First-principles data

Within LAK on r²SCAN geometries, an O atom (bonded to 3 Ga; 2.77 Å from the defect) at interstitial H (charge +1; as a hydroxyl; nearest metals Ga at 2.3 Å, Ga at 2.6 Å, Ga at 2.7 Å, Ga at 2.7 Å and Ga at 2.9 Å) in Ga$_2$O$_3$ in the amorphous phase (remark: such values missed their lab check; a learned potential made the glass) is found to have a quadrupole coupling C_Q of ¹⁷O of 4.79 MHz.
Within LAK on r²SCAN geometries, an O atom (bonded to 3 Ga and 1 Zn at 1.92 to 2.22 Å) in amorphous Ga-Zn-O with Ga:Zn = 1:1 (quenched structure 5, no defects) (remark: such values missed their lab check; a learned potential made the glass) is found to have a quadrupole coupling C_Q of ¹⁷O of 3.55 MHz.